Computed values

compound  case  theory  remark  result
Si(100)-(2×1), with one NH2 and one H on each dimer, and every NH2 on the same side of the row  band of the symmetric N-H stretch of weakly hydrogen-bonded NH2 bonded to Si (one mode per cell) at the reacting site after the step N-H* + SiMe3(NMe2) → N-SiMe3* + HNMe2, 1.2 nm² cell  rev-vdW-DF2  the product may have lower forms  vibrational frequency in the harmonic approximation 3380 cm-1
alpha-quartz silicon dioxide  B<sub>Si</sub>–Ga<sub>Si</sub> center, charge -1, C1 symmetry, local vibrational mode: the only one, in a phonon gap  PBEsol at r2SCAN's lattice  its lab check passed, but had no case like this; may lie within the host's longitudinal optical band  vibrational frequency in the harmonic approximation 874 cm-1
4H-silicon carbide  point defect Mg<sub>Si</sub>, 4H polytype, charge -2, C3v symmetry, local vibrational mode: the 3rd highest of 4, mostly of atoms other than the defect's Mg, degenerate, in a phonon gap  PBEsol at r2SCAN's lattice  its lab check passed, but had no case like this  vibrational frequency in the harmonic approximation 687 cm-1
bare (0001)-oriented β-Si<sub>3</sub>N<sub>4</sub> surface  band of the antisymmetric Si-N stretch of N bonded to Hf and two Si (mixed with the Hf-N stretch of N bonded to Hf and two Si; one mode per cell) at the reacting site after the step Hf(NEtMe)4 → Hf(NEtMe)3* + NEtMe*, simulation cell of 1.5 nm²  r2SCAN+rVV10  such values missed their lab check in r2SCAN+rVV10; the product may have lower forms  vibrational frequency in the harmonic approximation 955 cm-1; harmonic frequency with H replaced by D 950 cm-1
monoclinic hafnia  Sn<sub>Hf</sub>–H<sub>i</sub> center, charge -1, C1 symmetry, local vibrational mode: the highest of 3  PBEsol at r2SCAN's lattice  -  vibrational frequency in the harmonic approximation 1363 cm-1